the reaction Mo(N(CH3)2)2(NH3)* → Mo(N(CH3)2)2* + NH3* on Mo/N-terminated β-Mo2N(001) by harmonic transition-state theory on optB88-vdW//rev-vdW-DF2 (remark: the same calculation in rev-vdW-DF2 missed its lab check on barriers) -> log10(k_1/s⁻¹), forward step, T = 200 °C 4.1, log10(k_1/s⁻¹), forward step, T = 300 °C 6.2, log10(k_1/s⁻¹), forward step, T = 400 °C 7.6
methylated amorphous SiO2 (a model of SiOCH), with 2.8 Si-CH3 and 1.4 OH per nm², carrying the product of O-H* + Ru(PhEt)(Et-chd) → O-Ru(PhEt)(Et-chd·H)*, reaction Ru(PhEt)(Et-chd·H)* + H2 → Ru(Et-chd·H)(H2)* + PhEt (with further changes of bonds), 10 Pa gas pressure, 1.45 nm² cell by transition-state theory on ωB97M-V//r²SCAN+rVV10 (remark: not checked against measurements; a structure isn't fully relaxed; one patch of a glass that a learned potential made; other bonds change too; the slab may have a lower form; with estimated vibrations) -> Arrhenius desorption energy E_des of the gaseous product, T = 250 °C 0.48 eV, 250 °C desorption rate constant of the gaseous product, as log10(k/s⁻¹) 12.2
hydroxylated monoclinic HfO₂(1̄11) surface (2.3 terminal OH/nm², 2.3 bridging OH/nm²), surface O atom (bonded to Hf, and to Hf of the adsorbate; accepting an H bond from O; level with the adsorbate-free surface's top heavy atom) beside the adsorbed product of the step O-Hf(C5H5)(NMe2)2* + O3 → O-Hf(NMe2)2(C5H5O3)* (earlier: HfCp(NMe2)3 binds at O-H and loses NMe2 as HNMe2), at a coverage of 0.76/nm² by r²SCAN on r²SCAN+rVV10 geometries (remark: the product may have lower forms) -> ground-state Bader charge of O -1.22 e, final-state partial charge on O from Bader analysis, including the charge of the core hole -0.74 e
gaseous TaCl5(CO), name: carbonylpentachlorotantalum by ωB97X-D3(BJ) -> distance from the Ta centre to the nearest ligand Cl atom 2.251 Å, longest Ta–Cl distance from the central atom to a ligand 2.321 Å, Ta-C internuclear distance 2.412 Å, smallest angle between Ta–C and Ta–Cl bonds at the same Ta atom 80 °, maximum bond angle θ(C-Ta-Cl) 180 °, minimum Cl-Ta-Cl angle 88 °
amorphous Si3N4 with 4.3 NH2 and 4.3 NH per nm², reaction N-H* + MoO2Cl2 → N-MoO2Cl* + HCl at a full inhibitor layer of 1,2-ethanedithiol (bound by ethanedithiol + NH2* → C2H5S2* + NH3; 3.4 per nm²), 1.16 nm² cell by HSE06-D3(BJ)//r²SCAN+rVV10 (remark: not checked against measurements; its edge-sharing tetrahedra may be unusually reactive; one patch of a glass that a learned potential made; the reference layer relaxed to a lower form; the slab has a lower form) -> TS energy relative to separated reactants 0.54 eV, surface reaction barrier starting from the adsorbed state 1.29 eV, ΔE_r for forming the adsorbed products from the non-interacting reactants 0.19 eV, E(separated products) − E(separated reactants) 0.20 eV
SiH₂Cl₂ on hydroxyl-covered β-Ga₂O₃(010), terminal OH density 5.8 nm⁻², bridging OH density 5.8 nm⁻², intact molecule, surface coverage 0.73 nm^-2 by HSE06-D3//r²SCAN+rVV10 (remark: not checked against measurements; at best metastable, as a reacted form is lower in r2SCAN+rVV10; a bond of the surface opens) -> adsorption energy (negative if bound) -1.09 eV
an O vacancy in amorphous In-Zn oxide (In:Zn = 5:1), mean over samples by HSE06 (remark: a learned potential made the glass; not checked against measurements; the RPA puts such levels lower in energy; some of its traps are shallow in r2SCAN, and may ionise in a larger cell) -> energy separation E_C − E_T for the +2/0 transition between the lowest-energy sites of the two charge states -0.64 eV
WSi2 (I4/mmm), Mg migration by the vacancy mechanism, on Si's site, paired with a vacancy of Si by optB86b-vdW on r²SCAN geometries (remark: the same calculation in r2SCAN missed its lab check; may not be converged with the cell's size) -> E_a for diffusion at constant c_v 0.82 eV
low-density amorphous InGaZnO₄ (5.24 g/cm³), O atom (bonded to 3 In and 1 Ga; 3.23 Å from the defect) at an O vacancy holding one H (charge -1; as H on metal; the missing O was bonded to 2 Ga and 1 Zn; nearest metals Zn at 1.5 Å, Ga at 1.7 Å, Ga at 2.1 Å, In at 3.3 Å and In at 3.8 Å) by r2SCAN (remark: not checked against measurements; a learned potential made the glass; metals trap two of the electrons, and in HSE06 such forms are almost never as stable as charge +1; without the cell's charged background, about 0.2 eV higher per unit of positive charge; with the core hole its sign may differ) -> initial-state O 1s core-level binding energy shift relative to the O average in the defect-free film -0.06 eV, initial-state ΔBE(O 1s) vs. the same atom without the defect -0.03 eV
HfSiO4 (I41/amd), N on O's site next to a vacancy of O, charge 0, spin 1/2, about Cs symmetry, nucleus: Si with 1 N at 1.63 Å and 2 O at 1.64 Å, with the most spin by DD-PBE0 on HSE06 geometries (remark: this charge is never the stable one) -> ∫(ρ↑ − ρ↓) dV over the atom's Voronoi cell 0.463 electrons
NiSi₂ (Fm3̄m), free-standing [110] NW (diameter 0.81 nm), 15 atoms per unit cell, composition Ni₅Si₁₀, T = 300 K, transport along the wire axis by PBEsol on rescaled r²SCAN geometries (remark: not checked against measurements; run without spin, though it may be magnetic) -> ballistic quantum conductance at ΔE_F = -0.2 eV 3.00 G₀, ballistic quantum conductance at ΔE_F = -0.1 eV 3.02 G₀, ballistic quantum conductance at ΔE_F = +0.1 eV 5.45 G₀, ballistic quantum conductance at ΔE_F = +0.2 eV 4.97 G₀
ZrO₂(1̄11) (monoclinic, clean surface), surface O atom (bonded to 2 Zr, and to Si of the adsorbate; 0.2 Å above the adsorbate-free surface's top heavy atom) beside reacted SiCl4 (split into Cl3Si (on O and Zr) and Cl (on Zr)), at a coverage of 0.75/nm² by r²SCAN ΔSCF on r²SCAN+rVV10 geometries (remark: its lab check passed, but had no case like this; other products may be lower) -> O 1s binding energy (referenced to the vacuum level of the adsorbate-free surface, calibrated to one measured line) 536.71 eV, O 1s binding energy shift relative to the substrate peak 1.56 eV, O 1s XPS shift due to initial-state effects, measured from the substrate's own peak 0.74 eV, O 1s final-state shift vs. the substrate line 0.82 eV